When dissociation of adsorbed SiH₄ into adsorbed SiH₃ and an adsorbed H atom on Si-terminated MnP-type RhSi(011) (axes b < a < c) is calculated with harmonic transition-state theory on RPBE//rev-vdW-DF2, the log10 of the site-normalized backward rate constant in s⁻¹ at unit coverages, 300 °C is 5.1 and the log₁₀ of the surface reaction probability per collision from the gas phase at 300 °C is -4.0.
When gaseous CoI (name: cobalt monoiodide) is calculated with binary-encounter-Bethe (BEB) theory on Hartree-Fock orbitals with an ωB97M-V threshold (remark: not checked against measurements; Hartree-Fock's electronic state may differ from DFT's), the ⟨σ_ion v⟩ for Maxwellian electrons at kT_e = 2 eV is 6.6e-16 m³/s, the ⟨σ_ion v⟩ for Maxwellian electrons at kT_e = 3 eV is 4.2e-15 m³/s, the ⟨σ_ion v⟩ for Maxwellian electrons at kT_e = 5 eV is 2.1e-14 m³/s and the ⟨σ_ion v⟩ for Maxwellian electrons at kT_e = 10 eV is 8.4e-14 m³/s.
When a Si self-interstitial in yttrium silicide YSi in Cmcm (most stable open-site configuration found, dumbbells excluded) is calculated with RPBE + dilute-defect thermodynamics (remark: not checked against measurements), the apparent defect formation energy at 300 °C, stoichiometric composition is 2.93 eV, the Arrhenius formation energy at 300 °C in Si-rich material (0.2 at.% excess Si) is 1.68 eV and the Arrhenius formation energy at 300 °C in Y-rich material (0.2 at.% excess Y) is 4.86 eV.
We ran r2SCAN+rVV10//rev-vdW-DF2 on CH₂C(O)CHC(CH₂)O adsorbed on Rh(111) with an O precoverage of 6.0 nm⁻² (slab cell with a surface area of 1.01 nm²) (remark: the same calculation in rev-vdW-DF2 missed its lab check on clean surfaces; the slab's lower magnetic state isn't used) and found that its formation energy relative to CH₄(g), H₂O(g) and H₂(g) is 5.51 eV and its change in E_ads with respect to the pristine surface (positive = less strongly bound) is 0.75 eV.
We ran r2SCAN + a Boltzmann size-effect model on the titanium silicide Ti₅Si₃ in P6₃/mcm (monocrystalline with (0001) top facet, current flow in the plane of that facet and normal to [112̄0], zero surface specularity) (remark: not checked against measurements; its bulk resistivity comes from a calculation that missed its lab check) and found that its ρ_film (5 nm, 295 K) is 86.0 micro-ohm cm, its ρ_film (10 nm, 295 K) is 72.9 micro-ohm cm and its ρ_film (20 nm, 295 K) is 66.4 micro-ohm cm.
When the Y-Tl compound Y₃Tl₅ in Cmcm (crystal structure from r2SCAN, cell edges b, a, c in order of increasing length) is calculated with r2SCAN + Boltzmann transport with a constant mean free path (remark: this method missed its lab check; a component's sign depends on the scattering that is assumed; the bands' parts of the mean Hall coefficient nearly cancel, so unequal scattering could change even its sign), the ordinary Hall coefficient for B ∥ a and ω_cτ ≪ 1 at 295 K (R_H < 0 for electrons) is 1.51 ×10⁻¹⁰ m³/C, the ordinary R_H at 295 K (H ∥ b, low-field limit, negative if electron-like) is -5.86 ×10⁻¹⁰ m³/C, the low-field ordinary Hall coefficient R_H at 295 K for B ∥ c is -3.37 ×10⁻¹⁰ m³/C and the ordinary Hall coefficient R_0 in the weak-field limit at 295 K, averaged over directions (negative for electron-like carriers) is -2.57 ×10⁻¹⁰ m³/C.
We ran r2SCAN with a full core hole on an O atom (of a hydroxyl; neighbours In at 2.22 Å (which has 5 O), In at 2.30 Å (6 O), In at 2.45 Å (6 O); H at 0.986 Å; 0.99 Å from the defect) at interstitial H (charge +1; as a hydroxyl; nearest metals In at 2.6 Å, Ga at 2.6 Å, In at 2.6 Å, Ga at 2.6 Å and In at 2.9 Å) in In-Ga-Zn oxide (amorphous, 2:1:1 metal atomic ratio) (broadening of 1 eV, energy axis shifted so the ZnO peak matches experiment) (remark: not checked against measurements; a learned potential made the glass; includes a lasting rearrangement of the glass) and found that its absolute height of the 1st of 2 peaks in the oxygen K-edge absorption spectrum is 0.92 Mb and its O K-edge XAS peak cross-section (peak 2 of 2) is 1.22 Mb.
When imidazole adsorbed on Ru(0001), with a quarter layer of O in hcp hollows (2×2) (non-dissociative adsorption, θ = 0.99 nm⁻²) is calculated with r2SCAN+rVV10 (remark: not checked against measurements), the adsorption energy, negative when adsorption is favourable is -1.76 eV.